crystal	space group	system	functional	remark	result
In-doped Si3Ge (P-4m2, 2.08% of Ge sites substituted, 2.5×10²⁰ cm⁻³)	-	chemically ordered alloy, periodic neutral impurities, r2SCAN lattice of the undoped host	DFT (r2SCAN)	not checked against measurements	average linear lattice expansion if the cell were free to relax 0.082 %; relative change in lattice parameter c on relaxing the cell 0.160 %; stress-free strain perpendicular to c 0.043 %; (Δa/a)/N_dopant 3.28 Å3; theoretical bandgap shift caused solely by the dopants' lattice strain 0.000 eV
gas-phase dissociative ionization e⁻ + AsH(NMe2) → As(NMe2) + H⁺ + 2 e⁻	-	-	B2GP-PLYP-D3(BJ)//ωB97X-D3(BJ)	not checked against measurements; a ground state's spin is unsure	thermodynamic energy threshold E_thr at 0 K 16.42 eV
CH3C(CH2)NC on Ni/Si-terminated NiSi(111) with 13.0 preadsorbed Si atoms per nm²	-	lateral cell area: 1.16 nm²	rev-vdW-DF2	the surface itself rearranges	nearest-neighbour C_ads–Si_surf distance 1.89 Å; maximum C-N bond length within the adsorbate 1.44 Å; longest intra-adsorbate C-C bond length 1.52 Å
hafnium silicide HfSi	Pnma	Hf_Si	r2SCAN + dilute-defect thermodynamics with r2SCAN vibrations	not checked against measurements	log10 c_eq (per lattice site) at 400 °C, stoichiometric composition -37.2; log10 c_eq (per lattice site) at 400 °C, Hf-rich by 0.2 at.% -9.2; log10 c_eq (per lattice site) at 400 °C, Si-rich by 0.2 at.% -58.3